Compound, Space group, Case, Theory, Remark, Result
(110)-oriented Zr3CAs surface, Cmcm, 13.3 Å film, HSE, -, DOS within ~0.2 eV of E_F 0.452 states/eV per atom
(100)-oriented SrFeCoSi2 surface, I-4m2, 11.9 Å film, r²SCAN, doubtful, DOS within ~0.2 eV of E_F 0.406 states/eV per atom; spin polarization near the Fermi level -13.67 %; maximum local spin moment 2.217 μ_B
(001)-oriented TmAu2 surface, I4/mmm, 4.5 Å film, GGA-PBEsol, -, DOS within ~0.2 eV of E_F 3.545 states/eV per atom; spin polarization near the Fermi level -94.37 %; maximum local spin moment 1.328 μ_B
NaFeP, P4/nmm, -, r²SCAN, -, DOS within ~0.2 eV of E_F 0.368 states/eV per atom
Mg2YAs2, -, "(11-20) film, about 11 Å thick (on the ordered crystal's own axes)", GGA-PBEsol, -, DOS within ~0.2 eV of E_F 0.430 states/eV per atom
Fe4CoGa, P4/mmm, -, HSE, -, DOS within ~0.2 eV of E_F 0.360 states/eV per atom; spin polarization near the Fermi level -39.21 %; maximum local spin moment 3.145 μ_B
(110)-oriented Sc2PdAg surface, P4/mmm, 11.7 Å film, r²SCAN, "doubtful: the k-mesh, or the interpolation on it, may be too coarse", DOS within ~0.2 eV of E_F 0.755 states/eV per atom
Y3Ni2Si2, Immm, -, HISS, -, DOS within ~0.2 eV of E_F 0.413 states/eV per atom
(001)-oriented RhCo3Ni2Al6 surface, C2/m, 12.2 Å film, GGA-PBEsol, -, DOS within ~0.2 eV of E_F 0.554 states/eV per atom; maximum local spin moment 0.000 μ_B
(100)-oriented Ti2VGe2 surface, P4/mbm, 9.8 Å film, r²SCAN, -, DOS within ~0.2 eV of E_F 0.581 states/eV per atom; spin polarization near the Fermi level -31.85 %; maximum local spin moment 2.197 μ_B
(100)-oriented HfNb2Si2 surface, P4/mbm, 3.4 Å film, MS0, -, DOS within ~0.2 eV of E_F 1.479 states/eV per atom
Sc3Sb2Te, -, "(010) surface slab, about 12 Å thick ({110} on the underlying cubic axes), with Nb for the outermost Sb", GGA-PBEsol, -, DOS within ~0.2 eV of E_F 1.487 states/eV per atom
Co2GaAl, Fm-3m, "(110) surface, 4.0 Å film", MVS, -, DOS within ~0.2 eV of E_F 1.363 states/eV per atom; spin polarization near the Fermi level -72.25 %; maximum local spin moment 1.561 μ_B
MgIrGe, P-62m, "(10-10) surface, 22.8 Å film", GGA-PBEsol, -, DOS within ~0.2 eV of E_F 0.421 states/eV per atom
(100)-oriented double perovskite Sr2CuOsO6 surface, -, 8.0 Å film, GGA-PBEsol, doubtful: the cell isn't fully relaxed, DOS within ~0.2 eV of E_F 0.338 states/eV per atom; spin polarization near the Fermi level -28.87 %; maximum local spin moment 0.602 μ_B
(100)-oriented HfPtPd2 surface, I4/mmm, 4.0 Å film, HSE12s, -, DOS within ~0.2 eV of E_F 0.284 states/eV per atom